At the DFT-PBEsol level, ordered PbZr$_{0.5}$Ti$_{0.5}$O$_{3}$ [P4mm, no. 99] shows a volume per atom of 13.4 Å³ per atom.

At the DFT-PBE level, ordered Hf$_{0.25}$Ti$_{0.25}$Zr$_{0.5}$O$_{2}$ [I-42m, no. 121] (+1.5% (110) biaxial strain) shows a volume per atom of 11.3 Å³ per atom.

According to DFT-PBE, Ga$_{2}$AlP$_{2}$As [P3m1, no. 156] has a volume per atom of 21.8 Å³ per atom.

According to SevenNet-0 (machine-learned potential), Co10Pd5Ni [Pm] (-1% uniaxial strain along [001]) has a volume per atom of 12.4 Å³ per atom.